Computed values

At the LDA level, MnGaSe2Br [P2/m, No. 10] (remark: not the ground state) shows a magnetic moment of 0.90 μ_B/atom. At the LDA level, AlVAs2I2 [Cm, No. 8] (under uniaxial strain of -4.5% in the [010] direction) shows a magnetic moment of 0.00 μ_B/atom. According to LAK, Fe5CdO8 [F-43m, No. 216] (P = 3 GPa) has a magnetic moment of 1.00 μ_B/atom. At the PBE level, Fe3C2 [I4/mmm] (+1.5% biaxial strain in the (001) plane) shows a magnetic moment of 0.85 μ_B/atom.